DFT results

According to PBEsol, Ge2BiSbTe4Se in Cm, #8 (remark: doubtful: the cell and its end members may not have kept one structure) has an energy of mixing ΔE_mix (reference states: Ge2BiSbTe5 and Ge2BiSbSe5, both in space group Cm) of 0.404 meV/atom.
At the PBE level, Ge2BiSbTeSe4 in Cm, #8 (remark: doubtful: the cell and its end members may not have kept one structure) shows an energy of mixing ΔE_mix (reference states: Ge2BiSbTe5 and Ge2BiSbSe5, both in space group Cm) of 7.504 meV/atom.